DFT results

- Al1 Bi3 Ga3 N1 [Pmm2]: DFT-r2SCAN formation energy per atom 0.1 eV per atom
- Al1 Ni1 Sn1 [I4mm]: RPA@PBEsol (remark: doubtful: it includes the strain energy of another functional's geometry) formation energy per atom -0.1 eV per atom
- Al6 As8 Ga1 Sc1 [P3m1]: DFT-HSE06 formation energy per atom -0.7 eV per atom
- Ag1 Cd1 S4 Tl1 Zn1 [Ama2]: DFT-r2SCAN formation energy per atom -0.5 eV per atom
- Fe9 Hf2 Sc1 [R$\bar{3}$m]: DFT-r2SCAN (remark: doubtful: it includes the strain energy of another functional's geometry) formation energy per atom -0.1 eV per atom
- B1 Pd6 Sc2 [Fm$\bar{3}$m]: LAK (remark: doubtful: it includes the strain energy of another functional's geometry) formation energy per atom -0.7 eV per atom
- Al1 Co1 Fe1 Ga1 Hf2 Ni2 [Pmm2]: SevenNet-0 (machine-learned potential) formation energy per atom -0.6 eV per atom
- At2 H1 La1 [R3m]: rev-vdW-DF2 formation energy per atom -1.3 eV per atom
- Mo1 O8 V2 [C2]: r2SCAN+rVV10 (remark: doubtful: it includes the strain energy of another functional's geometry) formation energy per atom -2.3 eV per atom
- Ba1 Ca1 Mn1 O4 [I4mm]: MS-PBEl (remark: doubtful: it includes the strain energy of another functional's geometry) formation energy per atom -2.4 eV per atom
- Co1 Pt1 Si2 Zr1 [F222]: DFT-r2SCAN formation energy per atom -0.8 eV per atom
- Cd4 O8 Si1 Sn1 [P3m1]: DFT-HSE06 formation energy per atom -1.5 eV per atom